DFT results

Within r2SCAN, an O atom (bonded to 3 In and 1 Zn; 2.86 Å from the defect) at an O vacancy holding one H (charge -1; as H on metal; the missing O was bonded to 3 In and 1 Zn; nearest metals In at 1.7 Å, In at 2.0 Å, In at 2.3 Å, In at 3.5 Å and In at 3.9 Å) in amorphous multicomponent oxide with In, Ga and Zn cations in a mole ratio of 10:1:1 (remark: not checked against measurements; a learned potential made the glass; it may ionize in a larger cell; metals trap two of the electrons, and in HSE06 such forms are almost never as stable as charge +1; without the cell's charged background, about 0.2 eV higher per unit of positive charge; with the core hole its sign may differ) is found to have an O 1s binding energy shift without final-state effects, relative to the O average in the defect-free film of -0.13 eV and a defect-induced initial-state shift in the O 1s binding energy of the same atom of 0.08 eV.

An O atom (bonded to 2 In and 1 Zn; 3.09 Å from the defect) at interstitial H (charge -1; as H on metal; nearest metals Ga at 1.6 Å, Zn at 2.4 Å, In at 2.7 Å, In at 3.3 Å and In at 3.3 Å) in amorphous In-Ga-Zn oxide (In:Ga:Zn = 2:1:1) was studied in r2SCAN (remark: not checked against measurements; a learned potential made the glass; usually not the lowest form at this charge; without the cell's charged background, about 0.2 eV higher per unit of positive charge; with the core hole its sign may differ), where its O 1s binding energy shift without final-state effects, relative to the O average in the defect-free film equals -0.62 eV and its defect-induced initial-state shift in the O 1s binding energy of the same atom equals -0.07 eV.

Within r2SCAN, an O atom (of a hydroxyl; neighbours In at 2.10 Å (which has 5 O), In at 2.13 Å (5 O); H at 1.014 Å; 1.01 Å from the defect) at interstitial H (charge -1; as a hydroxyl; nearest metals In at 2.4 Å, In at 2.4 Å, In at 2.5 Å, In at 2.9 Å and Ga at 3.0 Å) in amorphous In-Ga-Zn oxide (In:Ga:Zn = 4:1:1) (remark: not checked against measurements; a learned potential made the glass; metals trap two of the electrons, and in HSE06 such forms are almost never as stable as charge +1; includes a lasting rearrangement of the glass; without the cell's charged background, about 0.2 eV higher per unit of positive charge; with the core hole its sign may differ) is found to have an O 1s binding energy shift without final-state effects, relative to the O average in the defect-free film of 0.63 eV and a defect-induced initial-state shift in the O 1s binding energy of the same atom of 0.56 eV.

An O atom (bonded to 1 In and 2 Ga; 3.16 Å from the defect) at interstitial H (charge -1; as a hydroxyl; nearest metals In at 2.6 Å, In at 2.7 Å, Ga at 2.8 Å, In at 2.8 Å and In at 3.0 Å) in a-InGaO (In:Ga = 1:1) was studied in r2SCAN (remark: not checked against measurements; a learned potential made the glass; the structure isn't a minimum in HSE06; metals trap two of the electrons, and in HSE06 such forms are almost never as stable as charge +1; includes a lasting rearrangement of the glass; without the cell's charged background, about 0.2 eV higher per unit of positive charge; with the core hole its sign may differ), where its O 1s binding energy shift without final-state effects, relative to the O average in the defect-free film equals -0.27 eV and its defect-induced initial-state shift in the O 1s binding energy of the same atom equals -0.55 eV.

An O atom (bonded to 3 In; 3.40 Å from the defect) at interstitial H (charge -1; as a hydroxyl; nearest metals In at 2.5 Å, Zn at 2.5 Å, In at 2.8 Å, Ga at 2.9 Å and In at 3.0 Å) in InGaZnO<sub>4</sub> (amorphous, low density, 4.75 g/cm³) was studied in r2SCAN (remark: not checked against measurements; a learned potential made the glass; metals trap two of the electrons, and in HSE06 such forms are almost never as stable as charge +1; without the cell's charged background, about 0.2 eV higher per unit of positive charge; with the core hole its sign may differ), where its O 1s binding energy shift without final-state effects, relative to the O average in the defect-free film equals -0.11 eV and its defect-induced initial-state shift in the O 1s binding energy of the same atom equals 0.02 eV.

Within r2SCAN, an O atom (bonded to 2 In and 2 Zn; 3.31 Å from the defect) at interstitial H (charge -1; as a hydroxyl; nearest metals Zn at 2.4 Å, In at 2.6 Å, In at 2.6 Å, In at 3.0 Å and In at 3.0 Å) in amorphous multicomponent oxide with In, Ga and Zn cations in a mole ratio of 4:2:3 (remark: not checked against measurements; a learned potential made the glass; it may ionize in a larger cell; metals trap two of the electrons, and in HSE06 such forms are almost never as stable as charge +1; includes a lasting rearrangement of the glass; without the cell's charged background, about 0.2 eV higher per unit of positive charge; with the core hole its sign may differ) is found to have an O 1s binding energy shift without final-state effects, relative to the O average in the defect-free film of -0.32 eV and a defect-induced initial-state shift in the O 1s binding energy of the same atom of -0.27 eV.

Within r2SCAN, an O atom (bonded to 3 In and 1 Ga; 2.57 Å from the defect) at an O vacancy holding two H (charge 0; as two H on metals; the missing O was bonded to 4 In; nearest metals In at 2.1 Å, In at 2.2 Å, In at 2.6 Å, In at 2.6 Å and In at 3.5 Å) in a-InGaO (In:Ga = 2:1) (remark: not checked against measurements; a learned potential made the glass; with the core hole its sign may differ) is found to have an O 1s binding energy shift without final-state effects, relative to the O average in the defect-free film of 0.40 eV and a defect-induced initial-state shift in the O 1s binding energy of the same atom of 0.42 eV.

An O atom (bonded to 1 In and 3 Zn; 2.68 Å from the defect) at interstitial H (charge -1; as a hydroxyl; nearest metals Zn at 2.3 Å, Zn at 2.4 Å, In at 2.5 Å, In at 2.7 Å and In at 3.3 Å) in amorphous In-Ga-Zn oxide (In:Ga:Zn = 2:1:2) was studied in r2SCAN (remark: not checked against measurements; a learned potential made the glass; metals trap two of the electrons, and in HSE06 such forms are almost never as stable as charge +1; includes a lasting rearrangement of the glass; without the cell's charged background, about 0.2 eV higher per unit of positive charge; with the core hole its sign may differ), where its O 1s binding energy shift without final-state effects, relative to the O average in the defect-free film equals 0.09 eV and its defect-induced initial-state shift in the O 1s binding energy of the same atom equals 0.19 eV.

Within r2SCAN, an O atom (bonded to 1 In, 1 Ga and 2 Zn; to 2 Ga and 1 Zn without the defect; 3.49 Å from the defect) at an O vacancy holding one H (charge -1; as H on metal; the missing O was bonded to 1 In, 1 Ga and 1 Zn; nearest metals Zn at 1.8 Å, In at 2.3 Å, Ga at 2.8 Å, Zn at 3.2 Å and Ga at 3.5 Å) in amorphous multicomponent oxide with In, Ga and Zn cations in a mole ratio of 1:3:2 (remark: not checked against measurements; a learned potential made the glass; metals trap two of the electrons, and in HSE06 such forms are almost never as stable as charge +1; includes a lasting rearrangement of the glass; without the cell's charged background, about 0.2 eV higher per unit of positive charge; with the core hole its sign may differ) is found to have an O 1s binding energy shift without final-state effects, relative to the O average in the defect-free film of -0.21 eV and a defect-induced initial-state shift in the O 1s binding energy of the same atom of -0.44 eV.

Within r2SCAN, an O atom (neighbours Ga at 1.87 Å (which has 3 O), In at 2.06 Å (6 O), In at 2.11 Å (6 O); 3.18 Å from the defect) at an O vacancy holding one H (charge -1; as H on metal; the missing O was bonded to 3 In and 1 Ga; nearest metals Ga at 1.6 Å, In at 1.7 Å, In at 2.3 Å, In at 2.5 Å and Ga at 3.7 Å) in amorphous In-Ga-Zn oxide (In:Ga:Zn = 3:2:1) (remark: not checked against measurements; a learned potential made the glass; it may ionize in a larger cell; metals trap two of the electrons, and in HSE06 such forms are almost never as stable as charge +1; without the cell's charged background, about 0.2 eV higher per unit of positive charge; with the core hole its sign may differ) is found to have an O 1s binding energy shift without final-state effects, relative to the O average in the defect-free film of -0.69 eV and a defect-induced initial-state shift in the O 1s binding energy of the same atom of -0.41 eV.

Within r2SCAN, an O atom (neighbours Ga at 1.86 Å (which has 4 O), Ga at 2.06 Å (4 O), In at 2.18 Å (6 O), In at 2.33 Å (6 O); 2.35 Å from the defect) at an O vacancy (charge 0; the missing O was bonded to 1 In and 2 Ga; nearest metals Ga at 1.6 Å, In at 1.7 Å, Ga at 2.4 Å, Zn at 2.6 Å and In at 3.4 Å) in amorphous In-Ga-Zn oxide (In:Ga:Zn = 3:1:1) (remark: not checked against measurements; a learned potential made the glass; with the core hole its sign may differ) is found to have an O 1s binding energy shift without final-state effects, relative to the O average in the defect-free film of 0.57 eV and a defect-induced initial-state shift in the O 1s binding energy of the same atom of 0.37 eV.

Within r2SCAN, an O atom (bonded to 4 Zn; 3.24 Å from the defect) at an O vacancy (charge 0; the missing O was bonded to 4 Zn; nearest metals Zn at 1.7 Å, Zn at 1.8 Å, Zn at 2.0 Å, Zn at 2.1 Å and Zn at 2.8 Å) in amorphous multicomponent oxide with In, Ga and Zn cations in a mole ratio of 1:1:4 (remark: not checked against measurements; a learned potential made the glass; with the core hole its sign may differ) is found to have an O 1s binding energy shift without final-state effects, relative to the O average in the defect-free film of 0.03 eV and a defect-induced initial-state shift in the O 1s binding energy of the same atom of -0.06 eV.

Within r2SCAN, an O atom (bonded to 1 In, 1 Ga and 2 Zn; 2.79 Å from the defect) at an O vacancy holding one H (charge -1; as H on metal; the missing O was bonded to 1 In and 3 Zn; nearest metals Zn at 1.6 Å, Zn at 1.8 Å, In at 2.0 Å, Zn at 2.2 Å and Zn at 3.1 Å) in amorphous multicomponent oxide with In, Ga and Zn cations in a mole ratio of 5:1:6 (remark: not checked against measurements; a learned potential made the glass; it may ionize in a larger cell; metals trap two of the electrons, and in HSE06 such forms are almost never as stable as charge +1; without the cell's charged background, about 0.2 eV higher per unit of positive charge; with the core hole its sign may differ) is found to have an O 1s binding energy shift without final-state effects, relative to the O average in the defect-free film of 0.49 eV and a defect-induced initial-state shift in the O 1s binding energy of the same atom of -0.02 eV.

An O atom (bonded to 4 Zn; 3.57 Å from the defect) at an O vacancy (charge +2; the missing O was bonded to 4 Zn; nearest metals Zn at 2.4 Å, Zn at 2.5 Å, Zn at 2.6 Å, Zn at 2.6 Å and Zn at 3.3 Å) in a-InZnO (In:Zn = 1:3) was studied in r2SCAN (remark: not checked against measurements; a learned potential made the glass; includes a lasting rearrangement of the glass; without the cell's charged background, about 0.2 eV higher per unit of positive charge; with the core hole its sign may differ), where its O 1s binding energy shift without final-state effects, relative to the O average in the defect-free film equals 0.07 eV and its defect-induced initial-state shift in the O 1s binding energy of the same atom equals 0.00 eV.

Within r2SCAN, an O atom (bonded to 3 Zn; 3.76 Å from the defect) at interstitial H (charge -1; as H on metal; nearest metals Ga at 1.6 Å, Zn at 2.1 Å, In at 2.7 Å, Zn at 3.2 Å and Ga at 3.3 Å) in amorphous multicomponent oxide with In, Ga and Zn cations in a mole ratio of 1:3:6 (remark: not checked against measurements; a learned potential made the glass; usually not the lowest form at this charge; includes a lasting rearrangement of the glass; without the cell's charged background, about 0.2 eV higher per unit of positive charge; with the core hole its sign may differ) is found to have an O 1s binding energy shift without final-state effects, relative to the O average in the defect-free film of -0.36 eV and a defect-induced initial-state shift in the O 1s binding energy of the same atom of -0.04 eV.

Within r2SCAN, an O atom (bonded to 1 In and 2 Ga; 3.57 Å from the defect) at an O vacancy (charge 0; the missing O was bonded to 1 In and 2 Ga; nearest metals In at 1.6 Å, Ga at 1.7 Å, Ga at 2.9 Å, In at 3.1 Å and Zn at 3.4 Å) in amorphous multicomponent oxide with In, Ga and Zn cations in a mole ratio of 1:2:1 (remark: not checked against measurements; a learned potential made the glass; includes a lasting rearrangement of the glass; with the core hole its sign may differ) is found to have an O 1s binding energy shift without final-state effects, relative to the O average in the defect-free film of 0.49 eV and a defect-induced initial-state shift in the O 1s binding energy of the same atom of -0.21 eV.